[HSE06 on r2SCAN geometries] InGaZnO₄ in a low-density amorphous state at 5.53 g/cm³, O atom (bonded to 3 Ga; 2.79 Å from the defect) at an O vacancy holding one H (charge +1; as H on metal; the missing O was bonded to 1 In, 1 Ga and 1 Zn; nearest metals Zn at 1.9 Å, In at 2.1 Å, Ga at 2.7 Å, Zn at 3.4 Å and Zn at 3.4 Å) (remark: such values missed their lab check; a learned potential made the glass; includes a lasting rearrangement of the glass): quadrupole coupling C_Q of ¹⁷O = -3.66 MHz
[r²SCAN] amorphous In-Ga-Zn oxide (In:Ga:Zn = 4:2:3), O atom (bonded to 3 In; 3.48 Å from the defect) at an O vacancy (charge +2; the missing O was bonded to 2 In, 1 Ga and 1 Zn; nearest metals Ga at 2.1 Å, In at 2.4 Å, In at 2.5 Å, Zn at 2.7 Å and In at 3.0 Å) (remark: such values missed their lab check; a learned potential made the glass): quadrupole coupling C_Q of ¹⁷O = 5.59 MHz, field-gradient asymmetry η = 0.38